DFT results

At the RPBE on r2SCAN+rVV10 geometries level, (001)-oriented polar orthorhombic ZrO2 (space group Pca2_1) between short-circuited oxygen-terminated IrO2(100) electrodes (8 cation planes thick, rutile IrO2 strained to fit the film, single domain, polarization counted from cubic fluorite, polarized from bottom to top, with one O moved from the film's outermost layer into the electrode at the bottom interface, one per 80 Å², neutral cell) (remark: the same calculation in r2SCAN+rVV10 missed its lab check; an electrode reconstructed; the film didn't stay uniform, so its phase and any polarization are only the starting ones) shows an energy to move that O into the electrode of 5.49 eV.
At the r2SCAN+rVV10 level, a polar Pca2_1 ZrO2(001) slab between the (110) faces of two iridium electrodes shorted together (8 cation planes thick, fcc Ir strained to fit the film, abrupt single-domain model, polarization counted from cubic fluorite, polarized from bottom to top, with one O moved from the film's outermost layer into the electrode at the bottom interface, one per 80 Å², neutral cell) (remark: this method missed its lab check) shows an energy to move that O into the electrode of 4.47 eV.
According to RPBE on r2SCAN+rVV10 geometries, (001)-oriented polar orthorhombic ZrO2 (space group Pca2_1) between short-circuited titanium-terminated TiN(111) electrodes (8 cation planes thick, rock-salt TiN strained to fit the film, abrupt single-domain model, polarization counted from cubic fluorite, polarized from bottom to top, with one O moved from the film's outermost layer into the electrode at the top interface, one per 80 Å², neutral cell) (remark: the same calculation in r2SCAN+rVV10 missed its lab check; an electrode reconstructed; the defect may be spread over several sites) has an energy to move that O into the electrode of -0.46 eV.